Crystal; Space group; Functional; Calculated absorption onset energy minus bandgap [eV]; Direct absorption edge (α = 10 μm⁻¹) [eV]; α_direct at λ = 589 nm [per μm]; Ideal solar cell efficiency for a 0.5 μm thick absorber with direct absorption only [%]
C₅H₅ClCuN₃O₂; P2₁/c, #14; r²SCAN+rVV10 shifted to the HSE06 gap; 0.12; 3.72; 2.5; 20.4
barium strontium arsenide (Ba₃Sr₂As₃); P6₃/mcm, #193; r²SCAN+rVV10 shifted to the HSE06 gap; 0.51; 1.90; 11; 12.2
SnMoP₂O₈; C2/m, #12; r²SCAN+U shifted to the HSE06 gap; 0.36; 3.89; 0.23; 9.0
zinc manganese tungsten oxide (Zn₂MnWO₆); P2₁/c, #14; r²SCAN+U shifted to the HSE06 gap; 0.07; 3.24; 0.00; 8.6
lithium gold iodide (Li₄AuI₅); R3m, #160; r²SCAN+rVV10 shifted to the HSE06 gap; 0.00; 4.35; 0.00; 18.7
yttrium titanium sulfide (Y₂TiS₅); Pnma, #62; r²SCAN shifted to the HSE06 gap; 0.18; 2.29; 3.5; 23.4
potassium tungsten fluoride (K₂WF₆); C2/m, #12; r²SCAN+U shifted to the HSE06 gap; 2.01; 6.50; 0.00; 0.2
hafnium platinum tin germanide (Hf₂Pt₂SnGe); Pm, #6; r²SCAN shifted to the HSE06 gap; 0.62; 2.37; 3.5; 15.9
strontium lead sulfide (Sr₃PbS₄); Pmmm, #47; r²SCAN shifted to the HSE06 gap with spin–orbit coupling; 0.06; 2.47; 0.00; 17.4
Rb4N2Cl3; C2/c; r²SCAN+rVV10 shifted to the HSE06 gap; 0.04; 6.27; 0.020; 8.9
AcRb₂SbTe₄; P2/m, #10; r²SCAN+rVV10 shifted to the HSE06 gap; 0.34; 2.32; 1.6; 18.8
Ag3IF2; C2/m; r²SCAN shifted to the HSE06 gap; 0.20; 3.55; 0.00; 16.2